Computed values

| Formula | Symmetry | Functional | Result |
|---|---|---|---|
| Ga4PtNiY2 | Amm2 | DFT-r2SCAN | mean Bader atomic volume of yttrium 15.2 Å^3; mean Bader atomic volume of nickel 16.7 Å^3; mean Bader atomic volume of platinum 24.2 Å^3; mean Bader atomic volume of gallium 17.7 Å^3 |
| C16H16ClNO3 | P2_1 | r2SCAN+rVV10 | electron effective mass mn* (density of states) 12 m0; effective density of states for electrons at room temperature 1e+21 per cm³; energy separation to the next conduction band 0.00 eV; effective hole mass 6.2 m0; hole DOS mass mdh 6.4 m0; effective density of states in the valence band at room temperature 4.1e+20 per cm³ |
| Rh2MnMo | I4/mmm | r2SCAN + SOC | magnetic anisotropy constant K 0.61 MJ/m³; magnetocrystalline energy 0.22 meV per magnetic atom |
| MnNa3Sb2Se6 | C2/m | DFT-r2SCAN | magnetic moment on the manganese atom 4.39 μB |